DFT results

At the hybrid DFT (HSE06) level, Sc2ZnSnO6 (R3) (-2% uniaxial strain along [0001]) shows a theoretical smallest valence-to-conduction band gap at the same k-point of 4.904 eV. At the hybrid DFT (HSE06) level, Zr3MoRh2 (P4/mmm, tetragonal) shows a density of states within about 0.2 eV of the Fermi energy of 0.571 states/eV per atom. At the MACE-MPA-0 (machine-learned potential) level, ordered Ga0.75Al0.25P0.75Sb0.25 (Amm2, orthorhombic) shows a mean atomic volume of 22.9 Å3/atom. At the DFT (LDA) level, Ti2Pd2LiAg (Amm2, orthorhombic) shows a density of states within about 0.2 eV of the Fermi energy of 0.769 states/eV per atom.